Calculations on the (100) surface of HfAg3 (P4/nmm) (9.6 Å film) with SG4 yield a DOS within ~0.2 eV of EF of 0.472 states/eV per atom.